DFT results

NiCuTe (space group F-43m), at 10 GPa by SevenNet-l3i5 (machine-learned potential) -> lowest zone-center optical phonon frequency (negative if imaginary) 117.1 cm⁻¹
WSnS2Se2 (space group P-6m2) by HSE06+D3(BJ) -> lowest zone-center optical phonon frequency (negative if imaginary) 25.84 cm⁻¹
TiNbRu3Al (space group Amm2) by r²SCAN -> lowest zone-center optical phonon frequency (negative if imaginary) 134.7 cm⁻¹
RbTaO3 (space group R-3), on the lattice of KTaO3 by MACE-MPA-0 (machine-learned potential) -> lowest zone-center optical phonon frequency (negative if imaginary) 73.72 cm⁻¹
Al4B2As3Sb3 (space group P3m1) by r²SCAN -> lowest zone-center optical phonon frequency (negative if imaginary) 36.51 cm⁻¹
BaCdOSe (space group P63mc), +1.5% isotropic strain within the (0001) plane by LDA -> lowest zone-center optical phonon frequency (negative if imaginary) 44.78 cm⁻¹, orientationally averaged electronic relative permittivity ε_r,∞ 5.841, static refractive index n(0) averaged over directions 2.417, birefringence Δn (n_e − n_o) -0.301
Pt2CdGa2 (space group P-3m1) by WC -> lowest zone-center optical phonon frequency (negative if imaginary) 78.03 cm⁻¹
V3PtN (space group Pm-3m) by BEEF-vdW -> lowest zone-center optical phonon frequency (negative if imaginary) 145.0 cm⁻¹
LiAg2SbS4 (space group I-4), ε_[110] = -0.5%, uniaxial by r²SCAN -> lowest zone-center optical phonon frequency (negative if imaginary) 27.65 cm⁻¹
SrNiP (space group P-6m2), at the lattice parameters of SrPtP by HISS -> lowest zone-center optical phonon frequency (negative if imaginary) 113.2 cm⁻¹
Ta4Rh (space group I4/m) by rev-vdW-DF2 -> lowest zone-center optical phonon frequency (negative if imaginary) 128.1 cm⁻¹
YScV2O8 (space group I-4), -1.5% isotropic strain within the (001) plane by r²SCAN -> lowest zone-center optical phonon frequency (negative if imaginary) 153.3 cm⁻¹, orientationally averaged electronic relative permittivity ε_r,∞ 5.057, static refractive index n(0) averaged over directions 2.249, birefringence Δn (n_e − n_o) -0.125